First-principles data

formula & space group & theory & remark & net magnetic moment μ [μ_B/atom] \\
\hline
Cs2TeO4 (caesium tellurate) & P-3m1 & GGA-PBE & - & 0.0 \\
LiAuO2 & C2/m & GGA-PBEsol & - & 0.0 \\
NaCo2O4 & Pmm2 & r²SCAN+U & - & 0.0 \\
Au2IBr & R3 & optB86b-vdW & - & 0.0 \\
W7Al & Im-3m & r²SCAN & the magnetic order is undecided & 0.0 \\
CuBe3 & P63/mmc & r²SCAN & - & 0.0 \\
Y3Th2P4 & P-3m1 & r²SCAN+rVV10 & the magnetic order is undecided & 0.2 \\
Os2CuSnSb4 & I-42m & r²SCAN & - & 0.0 \\
rhombohedral indium(II) selenide & - & r²SCAN+rVV10 & - & 0.0 \\
SrSn3O4 & P-62c & r²SCAN & - & 0.0 \\
TlAgI4 & C2 & GGA-PBE & - & 0.0 \\
SmAl3Ge & I4mm & r²SCAN & 4f moments left out & 0.0 \\
ZrNCl & R-3m & r²SCAN+D4 & - & 0.0 \\
AsN3S20Cl4 & Pm & r²SCAN+D4 & - & 0.0 \\
CeFe8Al4 & I4/mmm & r²SCAN & - & 1.4 \\
MgNiSb & R-3m & r²SCAN+rVV10 & - & 0.0 \\
Rb2NiPdCl6 & Fm-3m & r²SCAN+rVV10 & - & 0.0 \\
LiNdO2 & P-4m2 & r²SCAN & 4f moments left out & 0.0 \\
Cs2Sn5Xe3S10 & C2/m & r²SCAN & - & 0.0 \\
PbFe2Si2O8 & P-3 & r²SCAN+U & - & 0.0 \\
Sr3Ca2Fe3O12 & P1 & r²SCAN+U & - & 0.6 \\
CsAuO & Cmcm & r²SCAN & - & 0.0 \\
La3Pt4In4 & Immm & GGA-PBE & - & 0.0 \\
Sb4SeS5 & P1 & r²SCAN+rVV10 & - & 0.0 \\
Sc3Co & Cmcm & GGA-PBE & - & 0.0 \\
MgZn2N2 & P-3m1 & r²SCANh & - & 0.0 \\
BeCrO3 & Pnma & r²SCAN+U & - & 0.4 \\
GaVWO6 & P42nm & GGA-PBE & - & 0.0 \\
Te2O2F8 & P-1 & r²SCAN+D4 & - & 0.0 \\
LuIr & Fm-3m & r²SCAN & - & 0.0 \\
Ni6CoO8 & Immm & r²SCAN & - & 0.1 \\
Ca3PdIn3Ga2 & P-62m & r²SCAN & - & 0.0 \\